Computed values

Crystal & Space group & Case & Method & Remark & Result \\
\hline
CN$_3$Ti$_6$V$_2$ & Cm & Ti-site Zr (Zr$_{\mathrm{Ti}}$) (site 1 of 6), 1 out of 18 & HISS & - & average DOS within approximately ±0.4 eV of the Fermi level 0.392 states/eV per atom \\
RuYZn$_4$ & F$\bar{4}$3m & neutral Y vacancy (VY), 24 atoms/cell & DFT-LDA & - & average DOS within approximately ±0.4 eV of the Fermi level 0.756 states/eV per atom \\
Fe2Al & I41/amd & - & r2SCAN+rVV10 & - & average DOS within approximately ±0.4 eV of the Fermi level 0.540 states/eV per atom; degree of spin polarisation around E$_F$ -40.19 %; largest local spin magnetic moment μ$_{spin}$ 2.728 Bohr magnetons \\
hexagonal tungsten monocarbide & - & W-site Ru (RuW), 1 out of 18 & r2SCAN meta-GGA & - & average DOS within approximately ±0.4 eV of the Fermi level 0.119 states/eV per atom \\
PtRhTiZn & I$\bar{4}$m2 & Rh-site Mn (MnRh), 20% Mn-doped & HSE06 hybrid DFT & - & average DOS within approximately ±0.4 eV of the Fermi level 0.291 states/eV per atom; degree of spin polarisation around E$_F$ -0.10 %; net μ$_{spin}$ per cell 3.302 Bohr magnetons; largest local spin magnetic moment μ$_{spin}$ 4.196 Bohr magnetons \\
S$_4$Te$_2$Zr$_3$ & P3m1 & neutral Zr vacancy (VZr) (site 2 of 3), 36 atoms/cell & r2SCAN+D3(BJ) & doubtful: the cell, or its vacuum, may be too small for this result & average DOS within approximately ±0.4 eV of the Fermi level 0.197 states/eV per atom \\
Ag$_7$SrZn$_5$ & C2 & Zn-site Cd (CdZn) (next to 6 Ag and 4 Zn), 1 out of 10 & vdW-DF & - & average DOS within approximately ±0.4 eV of the Fermi level 0.337 states/eV per atom \\
C$_3$Ta$_5$Ti & R3 & Ta-site Zr (ZrTa) (site 2 of 3), 1 out of 20 & DFT (PBEsol) & - & average DOS within approximately ±0.4 eV of the Fermi level 0.541 states/eV per atom \\
Ca3Ag2Zn7 & R-3m & - & HSE06 hybrid DFT & - & average DOS within approximately ±0.4 eV of the Fermi level 0.391 states/eV per atom \\
Ti5Sn3 & P63/mcm & Y substituting for Sn, 1 in 12 & DFT (PBEsol) & - & average DOS within approximately ±0.4 eV of the Fermi level 0.995 states/eV per atom \\
La$_2$Ni$_3$P$_4$ & P$\bar{4}$m2 & neutral P vacancy (VP) (3-fold site), 36 atoms/cell & r2SCAN+rVV10 & - & average DOS within approximately ±0.4 eV of the Fermi level 0.418 states/eV per atom \\
Ni$_{12}$Sb$_3$Zn & P4/mmm & Ni-site Ag (AgNi) (site 3 of 5), 8.33% Ag-doped & HSEsol & - & average DOS within approximately ±0.4 eV of the Fermi level 0.384 states/eV per atom \\